Computed values

r2SCAN+rVV10 run on otherwise passivated Si(110):H surface, reaction GeCl3* + H* → GeCl2* + HCl(g) (elimination from an adsorbed fragment; the group's Cl leaves with the other site's H) at two bonded surface atoms (Si-GeCl3 and Si-H), in-plane supercell area of 1.25 nm² finished: change in the cell's outward dipole (after the step, with any gaseous product gone, from the surface before the step) = 0.08 e Å
r2SCAN+rVV10 run on germanium (100)-(2×1) surface whose dimers each carry one OH and one H, with OH always on the same side of the row, etch step (*Ge)2(*GeH)Ge(OH) + HCl(g) → (*Ge)(*GeH)GeCl(OH) + *GeH (HCl breaking the Ge-Ge back bond), Ge site (starting bonds O 1.80, Ge 2.44, Ge 2.45, Ge 2.52 Å) whose 2.45 Å bond is broken, cell area 1.28 nm² finished: change in the cell's outward dipole (with the products adsorbed, from the surface before the step) = -0.10 e Å
r2SCAN+rVV10 run on α-cristobalite SiO2(101) with 4.9 single silanols per nm², reaction Mg-O-H* + ZrCl4 → Mg-O-ZrCl3* + HCl (next cycle's ligand exchange; following O-H* + MgCp2 → O-Mg(C5H5)* + CpH and then O-Mg(C5H5)* + H2O → O-Mg(OH)* + CpH; the grafted Mg is bonded to two O and one OH of the surface), 1.63 nm² cell (remark: the reference surface relaxed to a lower form; the starting fragment isn't quite the equation's; the surface rearranged as it relaxed) finished: change in the cell's outward dipole (after the step, with any gaseous product gone, from the surface before the step) = -1.47 e Å